Simulation summary

A (100) slab of scandium telluride (Sc2Te) [C2/m] (22.5 Å thin film) was studied in PBEsol, where its DOS near EF (about ±0.2 eV) equals 1.086 states/eV per atom.
an intermetallic MgY3Ir3Zn2(010) slab [Amm2] (6.1 Å thin film) was studied in r²SCAN, where its DOS near EF (about ±0.2 eV) equals 0.538 states/eV per atom.
A (11-20) slab of scandium carbide (Sc2C) [P-3m1] (6.6 Å thin film) was studied in SOGGA, where its DOS near EF (about ±0.2 eV) equals 0.722 states/eV per atom.
Within LDA, the (111) surface of Ti3Ga [Pm-3m] (6.9 Å film) is found to have a DOS near EF (about ±0.2 eV) of 2.027 states/eV per atom.
Within LDA, the (100) surface of FeCo3Pd3 [Imm2] (5.3 Å film) is found to have a DOS near EF (about ±0.2 eV) of 1.178 states/eV per atom, a spin polarization P close to the Fermi level of -77.78 % and a maximum atom-resolved spin moment of 3.110 μ_B.
an intermetallic PtNiCu3(010) slab [Imm2] (7.0 Å thin film) was studied in PBEsol, where its DOS near EF (about ±0.2 eV) equals 0.968 states/eV per atom.
A (110) film of CaYPt2 (about 10 Å thick (on the ordered crystal's own axes), with Ba for the outermost Ca) was studied in r²SCAN, where its DOS near EF (about ±0.2 eV) equals 0.463 states/eV per atom.
intermetallic CoNi4 [R-3m] was studied in PBEsol, where its DOS near EF (about ±0.2 eV) equals 1.333 states/eV per atom, its spin polarization P close to the Fermi level equals -75.15 %, its Voigt–Reuss–Hill shear modulus equals 113.9 GPa, its E_Hill equals 293.8 GPa, its second-order elastic constant C11 equals 418.2 GPa and its second-order elastic constant C12 equals 158.7 GPa.